## Mg1 Na2 O8 P2 Sr1 (C2/c)
r²SCAN results
average vibrational frequency of the sodium atoms: 182 cm⁻¹
average vibrational frequency of the strontium atoms: 126 cm⁻¹
average vibrational frequency of the magnesium atoms: 331 cm⁻¹
average vibrational frequency of the phosphorus atoms: 652 cm⁻¹
average vibrational frequency of the oxygen atoms: 491 cm⁻¹

## Ag1 Ge1 In1 S4 (I4̄)
r2SCAN+rVV10 and r2SCAN results
Fröhlich α (electrons): 0.729
polaron binding energy E_pol (electron): 20 meV
polaron effective mass m*p (electron): 0.29 m_e
valence-band Fröhlich constant: 1.79
stabilisation energy of the hole polaron: 50 meV
⟨ħω_LO⟩: 28 meV

## lithium indium molybdenum oxide (LiInMo₃O₈) (P3m1), 600 K
r2SCAN+U results
lattice thermal conductivity κL: 7.3 W/(m K)
κ_lat without phonon-isotope scattering: 7.4 W/(m K)
lattice thermal conductivity at a crystallite size of 100 nm: 5.2 W/(m K)
phonon thermal diffusivity Dph: 2.1 mm²/s
CV per unit volume: 3.42 MJ/(m³ K)
anharmonic phonon line width in % of frequency (heat-capacity-weighted average): 1.9

## barium calcium gold antimonide (BaCaAuSb) (F4̄3m)
r2SCAN+rVV10 and r2SCAN results
⟨ħω_LO⟩: 18 meV

## Al2 O7 Rb2 Sb2 (P3̄m1)
r²SCAN results
Fröhlich α (electrons): 3.02
polaron binding energy E_pol (electron): 132 meV
polaron effective mass m*p (electron): 1.4 m_e
valence-band Fröhlich constant: 8.38
⟨ħω_LO⟩: 42 meV

## Ruddlesden-Popper Sr₃Fe₂O₆
r2SCAN+U results
mean atomic volume: 13.8 A^3/atom

## Ba1 Ge1 O4 Sr1 (P2₁2₁2₁)
r²SCAN results
mean atomic volume: 15.7 A^3/atom

## Fe3OF5 (C2/m), at 300 K
r2SCAN+U results
third-order force as a percentage of the second-order force for classical thermal displacements: 20
percent of heat-carrying phonon scattering due to four-phonon processes: 8
percentage contribution of tunneling to thermal conductivity: 10

## Al1 Cu1 S1 Te1 (I2₁2₁2₁)
r²SCAN results
mean atomic volume: 22.6 A^3/atom

## B2 Co1 Fe4 P1 (I4/mcm)
r²SCAN results
remark: has imaginary modes; without LO-TO splitting
highest phonon wavenumber at q = 0 (without LO–TO splitting): 629 cm⁻¹

## F1 Ge4 Na5 Nd4 O16 (I4̄)
r²SCAN results
Fröhlich α (electrons): 2.79
polaron binding energy E_pol (electron): 144 meV
polaron effective mass m*p (electron): 0.82 m_e
valence-band Fröhlich constant: 13.7
⟨ħω_LO⟩: 50 meV

## B8 barium monoxide
r²SCAN results
dω/dP of the highest-frequency phonon: 6.4 cm-1/GPa
Gruneisen parameter of the highest phonon mode: 1.10
smallest Gruneisen parameter of phonon modes at 50 cm-1 and above: 0.99
bulk modulus: 74 GPa
expt.: BaO (Fm-3m): bulk modulus = 68.5 GPa

## titanium aluminum carbide (Ti₃AlC₄) (Pm3̄m)
r²SCAN results
mean αL (100 K): 2.1 ×10⁻⁶ K⁻¹
mean αL (200 K): 5.4 ×10⁻⁶ K⁻¹
mean αL (300 K): 7.3 ×10⁻⁶ K⁻¹
mean αL (400 K): 8.3 ×10⁻⁶ K⁻¹
mean αL (500 K): 8.8 ×10⁻⁶ K⁻¹
mean αL (700 K): 9.3 ×10⁻⁶ K⁻¹

## lanthanum yttrium scandium oxide (LaY₃Sc₄O₁₂) (Pm)
r²SCAN results
one-dimensional rms displacement of La atoms at 298 K: 0.070 Å
one-dimensional rms displacement of Y atoms at 298 K: 0.074 Å
one-dimensional rms displacement of Sc atoms at 298 K: 0.063 Å
one-dimensional rms displacement of O atoms at 298 K: 0.083 Å

## cesium copper oxide (CsCuO) (Cmcm)
r2SCAN+rVV10 results
constant-volume specific heat capacity at 298 K: 0.309 J/(g K)

## Tl6SI4 (P4/mnc)
r2SCAN and r2SCAN+rVV10 results
total (electronic + ionic) dielectric constant: 17.7